First-principles data

Task: estimate the r2SCAN+rVV10 result for TaCl5 adsorbed on bare Ru(0001) (1.01 nm² cell).
Answer: shortest distance from the molecule's Ta to the surface's Ru 2.49 Å, shortest distance from the molecule's Cl to the surface's Ru 2.43 Å, maximum fractional increase in the molecule's Ta-Cl bond length upon adsorption 15 % and net molecular charge in the adsorbed state (Bader partitioning) -0.68 e